DFT results

We ran r2SCAN on Mg7Zn4RuF24 [Pmmm] and found that its theoretical bandgap is 2.06 eV.

When Cr2Al [I4/mmm] is calculated with r2SCAN, the cell volume per atom is 13.3 Å³/atom.

When NiGa3V4O16 [P-1] (element: O) is calculated with r2SCAN+U, the E_f(V_O) at the surface is -0.09 eV.

When a H_i center in Hg3Bi4Sb2 [P-1] is calculated with r2SCAN+rVV10, the interstitial hydrogen binding energy is -0.72 eV, the partial atomic volume of a single added H atom is 7.1 Å3 and the change in total magnetic moment of the cell on adding one H atom is 0.00 μ_B.

When CsCa3Pt [P21/c] is calculated with r2SCAN, the ΔE_f is -0.43 eV atom⁻¹.

We ran r2SCAN on Th2Ge2SiTe [Ama2] and found that its net spin moment is 0.00 μ_B/atom.

We ran PBEsol on SrAgSi [P-6m2] and found that its ΔE_f is -0.35 eV atom⁻¹.

When K2HgTe [Fm-3m] is calculated with r2SCAN, the ion-clamped dielectric constant (r²SCAN) is 6.07.